Computed values

Within PBEsol+DMFT, cubic NiSi2 (space group Fm-3m, No. 225) is found to have a largest lasting magnetic moment of any d shell in the paramagnetic regime of 0.018 μ_B, a maximum instantaneous local moment of a d shell of 0.971 μ_B and a mass enhancement m*/m of 1.061.